[LDA] Zr6C5 (space group C2/m), (110) surface, 14.2 Å film: vacuum work function = 2.17 eV
[PBEsol] TiCuGeSi (space group P4/nmm, #129), (100)-oriented surface, film thickness 7.2 Å: vacuum work function = 4.57 eV